DFT-r2SCAN gives GaIrRuHf (F4̄3m, no. 216) a formation enthalpy of -0.85 eV per atom.
DFT-r2SCAN predicts that ZrPd9Te2 (P4/mmm) has a first-neighbor distance r(Pd–Pd) of 2.79 angstrom, a minimum zirconium–palladium bond distance d_min of 2.79 angstrom and a minimum palladium–tellurium bond distance d_min of 2.82 angstrom.
DFT-r2SCAN predicts that InCdZr₂ (Cmmm, no. 65) has a formation enthalpy of -0.30 eV per atom.
DFT-r2SCAN predicts that SrRh2P4 (I4/mmm) has a Rh 4d electron count per atom (filled states) of 8.3, an occupied Rh 4d band center relative to the Fermi level of -3.51 eV, a P 3p electron count per atom (filled states) of 3.5 and an occupied P 3p band center relative to the Fermi level of -5.00 eV.
r²SCAN+U gives Ti₅Sr₅O₁₃ (P1̄, no. 2) an electron effective mass along an axis tilted 29 degrees from [110] of 0.70 m_e, an electron effective mass along an axis tilted 16 degrees from [011] of 1.2 m_e and an electron effective mass along an axis tilted 17 degrees from [11̄1] of 4.0 m_e.
DFT-HSE06 predicts that MnScN2 (C2/m) has a computed smallest direct band-gap energy E_g,dir of 1.82 eV.
DFT-r2SCAN gives MoWY₂C₃ (Cm, no. 8) a resistivity × MFP, worst axis of 37.7 ×10⁻¹⁶ Ω m².
DFT-r2SCAN predicts that IrFeCr₂N (Pmm2, no. 25) has a minimum chromium–nitrogen bond distance d_min of 1.94 angstrom, a minimum iron–nitrogen bond distance d_min of 1.94 angstrom and a minimum iron–iridium bond distance d_min of 2.63 angstrom.
DFT-r2SCAN gives TaSc₂C₂ (C2/c, no. 15) a minimum tantalum–carbon bond distance d_min of 2.08 angstrom and a minimum scandium–carbon bond distance d_min of 2.32 angstrom.
DFT-r2SCAN predicts that Ca₂Sr₂BaF₁₀ (I4/mmm, no. 139) has a DOS effective mass m_d* of the conduction band of 1.2 m_e, a N_c at 300 K of 3.3e+19 cm^-3, a gap to the next-higher conduction band of 0.69 eV, an effective mass (holes) of 13 m_e, a m*_DOS,h of 14 m_e and a N_v at 300 K of 1.3e+21 cm^-3.
r²SCAN+rVV10 predicts that SnSrSb (Cmcm, no. 63) has a C_abs/V of a small sphere in water (400–700 nm) of 12 μm²/μm³ and a C_abs/V of a small sphere in water (700–1350 nm) of 9.9 μm²/μm³.
DFT-r2SCAN gives Sn₂Au₇Rb₄ (R3̄m, no. 166) a Drude plasma frequency of 2.43 eV, a v_F,rms of 5.23 ×10⁵ m/s, a product of electrical resistivity ρ and carrier mean free path λ of 46.3 ×10⁻¹⁶ Ω m², a plasma frequency along the direction where it is lowest of 2.12 eV, a maximum plasma frequency of 2.94 eV and a resistivity × MFP along the best axis of 33.6 ×10⁻¹⁶ Ω m².
DFT-r2SCAN predicts that Pd₇Y₃As₄ (C2/m, no. 12) has a formation enthalpy of -0.98 eV per atom.
DFT-r2SCAN predicts that Pb₂Tl₂Hg (I4/mmm, no. 139) has a Pb 6s electron count per atom (filled states) of 1.8, an occupied Pb 6s band center relative to the Fermi level of -8.11 eV, a Pb 6p electron count per atom (filled states) of 2.1 and an occupied Pb 6p band center relative to the Fermi level of -2.64 eV.
DFT-r2SCAN gives niobium subcarbide (Pnnm, no. 58) an average Bader charge of Nb of 0.98 e and an average Bader charge of C of -1.95 e.
DFT-r2SCAN predicts that Pt₂SeS (P4̄m2, no. 115) has a minimum platinum–sulfur bond distance d_min of 2.34 angstrom and a minimum platinum–selenium bond distance d_min of 2.42 angstrom.